DFT results

DFT (r2SCAN) gives an In atom (bonded to 6 O; to 5 O without the defect; 3.37 Å from the defect) at an O vacancy holding one H (charge +1; as H on metal; the missing O was bonded to 4 In; nearest metals In at 2.0 Å, In at 2.5 Å, In at 2.6 Å, In at 3.4 Å and In at 4.2 Å) in In-Ga-Zn oxide (amorphous, 10:1:1 metal atomic ratio) (remark: such values missed their lab check, which had only other elements; a learned potential made the glass) a quadrupole coupling C_Q of ¹¹⁵In of -235 MHz and a field-gradient asymmetry η of 0.72. LAK on r2SCAN geometries gives an In atom (with a share of the trapped electrons; neighbours O at 2.20, 2.22, 2.23 and 2.48 Å; nearest metal Ga at 2.67 Å; 2.86 Å from the defect) at interstitial H (charge -1; as a hydroxyl; nearest metals In at 2.5 Å, In at 2.5 Å, Zn at 2.9 Å, In at 2.9 Å and Zn at 3.0 Å) in In-Ga-Zn oxide (amorphous, 2:1:3 metal atomic ratio) (remark: such values missed their lab check, which had only other elements; a learned potential made the glass; metals trap two of the electrons, and in HSE06 such forms are almost never as stable as charge +1; includes a lasting rearrangement of the glass) a quadrupole coupling C_Q of ¹¹⁵In of 279 MHz and a field-gradient asymmetry η of 0.35. LAK on r2SCAN geometries gives an In atom (with a share of the trapped electrons; neighbours O at 2.20, 2.20, 2.26, 2.27 and 2.42 Å; nearest metal In at 2.84 Å; 3.72 Å from the defect) at interstitial H (charge -1; as a hydroxyl; nearest metals In at 2.5 Å, In at 2.6 Å, In at 2.7 Å, Ga at 2.8 Å and Ga at 3.1 Å) in amorphous In-Ga mixed oxide with a molar In-to-Ga ratio of 2:1 (remark: such values missed their lab check, which had only other elements; a learned potential made the glass; metals trap two of the electrons, and in HSE06 such forms are almost never as stable as charge +1; includes a lasting rearrangement of the glass; the sign means little, as η is near 1) a quadrupole coupling C_Q of ¹¹⁵In of -221 MHz and a field-gradient asymmetry η of 0.90. LAK on r2SCAN geometries gives an In atom (bonded to 5 O at 2.08 to 2.26 Å) (the lower in coupling of 2 such) in amorphous In-Ga mixed oxide with a molar In-to-Ga ratio of 1:1 (defect-free, quenched sample 8) (remark: such values missed their lab check, which had only other elements; a learned potential made the glass) a quadrupole coupling C_Q of ¹¹⁵In of 202 MHz. LAK on r2SCAN geometries predicts that an In atom (bonded to 5 O and 1 H; to 5 O without the defect; 2.32 Å from the defect) at an O vacancy holding one H (charge -1; as H on metal; the missing O was bonded to 4 In; nearest metals In at 1.7 Å, In at 2.3 Å, In at 2.4 Å, In at 2.7 Å and In at 3.2 Å) in amorphous In-Ga mixed oxide with a molar In-to-Ga ratio of 3:1 (remark: such values missed their lab check, which had only other elements; a learned potential made the glass; it may ionize in a larger cell; metals trap two of the electrons, and in HSE06 such forms are almost never as stable as charge +1; the sign means little, as η is near 1) has a quadrupole coupling C_Q of ¹¹⁵In of -161 MHz. HSE06 on r2SCAN geometries predicts that an In atom (with a share of the trapped electrons; neighbours O at 2.09, 2.17, 2.26 and 2.31 Å; nearest metal In at 2.85 Å; 1.78 Å from the defect) at an O vacancy (charge 0; the missing O was bonded to 4 In; nearest metals In at 1.8 Å, In at 1.9 Å, In at 2.3 Å, In at 2.8 Å and Zn at 3.8 Å) in In-Ga-Zn oxide (amorphous, 3:1:1 metal atomic ratio) (remark: such values missed their lab check, which had only other elements; a learned potential made the glass; the structure isn't a minimum in HSE06; includes a lasting rearrangement of the glass) has a quadrupole coupling C_Q of ¹¹⁵In of -297 MHz and a field-gradient asymmetry η of 0.40. HSE06 on r2SCAN geometries predicts that an In atom (bonded to 5 O; 2.92 Å from the defect) at an O vacancy holding two H (charge 0; as two H on metals; the missing O was bonded to 3 In and 1 Ga; nearest metals In at 2.1 Å, Ga at 2.2 Å, In at 2.4 Å, In at 2.4 Å and Ga at 3.7 Å) in In-Ga-Zn oxide (amorphous, 3:2:1 metal atomic ratio) (remark: such values missed their lab check, which had only other elements; a learned potential made the glass; the sign means little, as η is near 1) has a quadrupole coupling C_Q of ¹¹⁵In of 198 MHz. r2SCAN with semicore states gives an In atom (bonded to 5 O at 2.04 to 2.26 Å) in amorphous In-Ga mixed oxide with a molar In-to-Ga ratio of 1:2 (defect-free, quenched sample 3) (remark: such values missed their lab check, which had only other elements; a learned potential made the glass) a quadrupole coupling C_Q of ¹¹⁵In of -187 MHz. HSE06 on r2SCAN geometries predicts that an In atom (bonded to 6 O; 3.98 Å from the defect) at an O vacancy (charge +2; the missing O was bonded to 4 In; nearest metals In at 2.2 Å, In at 2.5 Å, In at 2.5 Å, In at 2.6 Å and In at 3.1 Å) in In-Ga-Zn oxide (amorphous, 4:1:1 metal atomic ratio) (remark: such values missed their lab check, which had only other elements; a learned potential made the glass) has a quadrupole coupling C_Q of ¹¹⁵In of -305 MHz. DFT (r2SCAN) gives an In atom (bonded to 5 O and 1 H; to 5 O without the defect; 2.40 Å from the defect) at an O vacancy holding one H (charge +1; as H on metal; the missing O was bonded to 4 In; nearest metals In at 2.1 Å, In at 2.2 Å, In at 2.2 Å, In at 2.4 Å and In at 3.8 Å) in amorphous In-Zn mixed oxide with a molar In-to-Zn ratio of 5:1 (remark: such values missed their lab check, which had only other elements; a learned potential made the glass; includes a lasting rearrangement of the glass) a quadrupole coupling C_Q of ¹¹⁵In of 368 MHz and a field-gradient asymmetry η of 0.87. HSE06 on r2SCAN geometries predicts that an In atom (bonded to 4 O; to 5 O without the defect; 2.46 Å from the defect) at an O vacancy with one H 2.2 Å away (charge -1; as H on metal; the missing O was bonded to 3 In and 1 Ga; the metals nearest to the vacant site are Ga at 1.6 Å, In at 2.2 Å, In at 2.5 Å, In at 2.5 Å and Ga at 3.4 Å) in In-Ga-Zn oxide (amorphous, 2:1:2 metal atomic ratio) (remark: such values missed their lab check, which had only other elements; a learned potential made the glass; it may ionize in a larger cell; metals trap two of the electrons, and in HSE06 such forms are almost never as stable as charge +1) has a quadrupole coupling C_Q of ¹¹⁵In of -257 MHz. LAK on r2SCAN geometries gives an In atom (neighbours O at 2.11, 2.11, 2.18, 2.19 and 2.32 Å; H at 1.97 Å; nearest metal In at 3.22 Å; 1.97 Å from the defect) at an O vacancy holding one H (charge -1; as H on metal; the missing O was bonded to 3 In; nearest metals In at 1.7 Å, In at 2.3 Å, In at 2.5 Å, In at 3.0 Å and In at 3.0 Å) in amorphous In-Zn mixed oxide with a molar In-to-Zn ratio of 2:1 (remark: such values missed their lab check, which had only other elements; a learned potential made the glass; the structure isn't a minimum in HSE06; it may ionize in a larger cell; metals trap two of the electrons, and in HSE06 such forms are almost never as stable as charge +1) a quadrupole coupling C_Q of ¹¹⁵In of 264 MHz and a field-gradient asymmetry η of 0.15. DFT (r2SCAN) gives an In atom (bonded to 6 O; 2.77 Å from the defect) at interstitial H (charge +1; as a hydroxyl; nearest metals Zn at 2.5 Å, In at 2.7 Å, Zn at 2.7 Å, In at 2.8 Å and Ga at 3.1 Å) in In-Ga-Zn oxide (amorphous, 2:3:1 metal atomic ratio) (remark: such values missed their lab check, which had only other elements; a learned potential made the glass; includes a lasting rearrangement of the glass) a quadrupole coupling C_Q of ¹¹⁵In of 189 MHz and a field-gradient asymmetry η of 0.75. r2SCAN with semicore states predicts that an In atom (bonded to 6 O at 2.08 to 2.38 Å) in amorphous-phase In2O3 (defect-free, quenched sample 6) (remark: such values missed their lab check, which had only other elements; a learned potential made the glass) has a quadrupole coupling C_Q of ¹¹⁵In of -266 MHz. LAK on r2SCAN geometries gives an In atom (bonded to 5 O at 2.14 to 2.16 Å) in In-Ga-Zn oxide (amorphous, 5:1:3 metal atomic ratio) (defect-free, quenched sample 5) (remark: such values missed their lab check, which had only other elements; a learned potential made the glass) a quadrupole coupling C_Q of ¹¹⁵In of 252 MHz. DFT (r2SCAN) gives an In atom (bonded to 6 O; 2.66 Å from the defect) at interstitial H (charge +1; as a hydroxyl; nearest metals Zn at 2.4 Å, Zn at 2.5 Å, In at 2.7 Å, In at 2.7 Å and Zn at 3.0 Å) in amorphous In-Zn mixed oxide with a molar In-to-Zn ratio of 1:2 (remark: such values missed their lab check, which had only other elements; a learned potential made the glass) a quadrupole coupling C_Q of ¹¹⁵In of 231 MHz and a field-gradient asymmetry η of 0.72. DFT (r2SCAN) gives an In atom (bonded to 6 O; to 7 O without the defect; 2.60 Å from the defect) at interstitial H (charge +1; as a hydroxyl; nearest metals In at 2.6 Å, In at 2.6 Å, In at 2.6 Å, Zn at 2.7 Å and Zn at 3.0 Å) in a-InGaZnO4 obtained at a quenching rate of 3 K ps⁻¹ (remark: such values missed their lab check, which had only other elements; a learned potential made the glass) a quadrupole coupling C_Q of ¹¹⁵In of -153 MHz and a field-gradient asymmetry η of 0.88. DFT (r2SCAN) gives an In atom (bonded to 5 O; 2.85 Å from the defect) at an O vacancy holding one H (charge -1; as H on metal; the missing O was bonded to 3 In and 1 Ga; nearest metals In at 2.2 Å, In at 2.6 Å, Ga at 2.7 Å, In at 2.8 Å and In at 3.3 Å) in In-Ga-Zn oxide (amorphous, 5:1:6 metal atomic ratio) (remark: such values missed their lab check, which had only other elements; a learned potential made the glass; it may ionize in a larger cell; metals trap two of the electrons, and in HSE06 such forms are almost never as stable as charge +1) a quadrupole coupling C_Q of ¹¹⁵In of 149 MHz and a field-gradient asymmetry η of 0.12. LAK on r2SCAN geometries gives an In atom (bonded to 4 O; 3.93 Å from the defect) at an O vacancy (charge 0; the missing O was bonded to 2 In and 2 Zn; nearest metals In at 1.2 Å, Zn at 2.0 Å, In at 2.5 Å, Zn at 2.7 Å and Zn at 3.6 Å) in amorphous In-Zn mixed oxide with a molar In-to-Zn ratio of 1:5 (remark: such values missed their lab check, which had only other elements; a learned potential made the glass) a quadrupole coupling C_Q of ¹¹⁵In of -173 MHz. LAK on r2SCAN geometries gives an In atom (bonded to 6 O; 3.84 Å from the defect) at an O vacancy (charge 0; the missing O was bonded to 1 In and 2 Ga; nearest metals Ga at 1.5 Å, Ga at 1.7 Å, In at 2.2 Å, Ga at 3.5 Å and Ga at 3.6 Å) in amorphous In-Ga mixed oxide with a molar In-to-Ga ratio of 1:5 (remark: such values missed their lab check, which had only other elements; a learned potential made the glass; the sign means little, as η is near 1) a quadrupole coupling C_Q of ¹¹⁵In of -243 MHz.